LC-ωPBE predicts that As2Ga4PSb (I-4) has a V/N of 22.3 Å3/atom.
DFT-PBEsol predicts that rhombohedral double perovskite Ba2BiO6Ta (-2% (10-10) biaxial strain) (remark: without LO-TO splitting) has a maximum zone-center phonon frequency (no LO-TO splitting) of 771 1/cm.